DFT results

diamond cubic Si [Fd-3m], Ge–Co complex (Ge_Si–Co_i), charge +1, spin 1, about C2v symmetry, nucleus: Ge with 4 Si at 2.39 to 2.43 Å and 1 Co at 2.77 Å, part of the defect, 2.77 Å from the atom with the most spin
functional: r2SCAN on HSE06 geometries
net spin within the atom's Voronoi cell: -0.006 electrons

beta-Si3N4 [P6_3/m], Y-on-Si substitution, charge +1, spin 1, about Cs symmetry, nucleus: Si with 4 N at 1.69 to 1.78 Å, 1.78 Å from the atom with the most spin
functional: HSE06
net spin within the atom's Voronoi cell: -0.003 electrons
local s-channel spin population (PAW-sphere projection): -0.004 electrons
PAW-sphere p spin population of the atom: -0.010 electrons
d-orbital spin population in the atom's PAW sphere: 0.007 electrons

monoclinic HfO2, vacant O site, charge -2, spin 1, on the O site with 4 Hf at a mean 2.20 Å, about C1 symmetry, nucleus: Hf with 7 O at 2.06 to 2.24 Å, 3.42 Å from the atom with the most spin
functional: HSE06
remark: the ground state is unsure
net spin within the atom's Voronoi cell: 0.021 electrons
local s-channel spin population (PAW-sphere projection): 0.001 electrons
d-orbital spin population in the atom's PAW sphere: 0.020 electrons

4H-SiC [P6_3mc], B–O complex (B_Si–O_i), 4H polytype, charge 0, spin 1/2, on the hexagonal site of Si, about C1 symmetry, nucleus: Si with 4 C at 1.86 to 1.91 Å, 1.86 Å from the atom with the most spin
functional: HSE06
net spin within the atom's Voronoi cell: -0.002 electrons
local s-channel spin population (PAW-sphere projection): -0.003 electrons
PAW-sphere p spin population of the atom: -0.008 electrons
d-orbital spin population in the atom's PAW sphere: 0.005 electrons

alpha-quartz SiO2 [P3221], B on Si's site next to interstitial F, charge -1, spin 1/2, about C1 symmetry, nucleus: Si with 5 O at 1.64 to 1.84 Å, 1.84 Å from the atom with the most spin
functional: HSE06
net spin within the atom's Voronoi cell: -0.012 electrons
local s-channel spin population (PAW-sphere projection): -0.006 electrons
PAW-sphere p spin population of the atom: -0.006 electrons
d-orbital spin population in the atom's PAW sphere: 0.002 electrons